Computed values

KAsTe (space group R-3m) by r2SCAN → elastic shear modulus 7 GPa, tensile modulus 18 GPa